Calculated properties

RPBE//rev-vdW-DF2 run on bond-breaking step CH3OH* → CH3O* + hydrogen adatom on molybdenum (321) with a preadsorbed CO density of 9.0 nm⁻², cell cross-section 1.11 nm^2 (remark: the layer has a lower arrangement that the search missed; the layer rearranges into a higher form than its reference, and a lower one may exist; the search may have missed a lower arrangement of the layer; any barrier to entering the layer is left out) finished: transition-state level on the energy profile, with the gas-phase reactant as zero = 0.55 eV
rev-vdW-DF2 run on reaction CH3CH2OH* → CH3CHOH* + H* on Ru(0001) precovered with 1.3 DMPD per nm², 1.59 nm² cell, dmpd: 2,4-dimethylpentadienyl (remark: this method missed its lab check on clean surfaces' barriers; any barrier to entering the layer is left out) finished: transition-state level on the energy profile, with the gas-phase reactant as zero = -0.02 eV
optB88-vdW//rev-vdW-DF2 run on the reaction HCHO* → HCO* + H* on Rh(111) precovered with 6.0 Cl per nm², 1.01 nm² cell (remark: the same calculation in rev-vdW-DF2 missed its lab check on clean surfaces' barriers; any barrier to entering the layer is left out) finished: transition-state level on the energy profile, with the gas-phase reactant as zero = -0.42 eV
r²SCAN+rVV10//rev-vdW-DF2 run on decomposition of RuCl2(CO)3* to RuCl(CO)3* + Cl* on Ru/Si-terminated RuSi(110) in the CsCl structure type, preloaded with 5.1 Cl/nm², cell cross-section 0.97 nm^2 (remark: the same calculation in rev-vdW-DF2 missed its lab check on clean surfaces' barriers; the surface itself rearranges; the layer rearranges into a higher form than its reference, and a lower one may exist) finished: transition-state level on the energy profile, with the gas-phase reactant as zero = -1.87 eV, change in transition-state energy from the clean surface, with both energies relative to the gas = 1.23 eV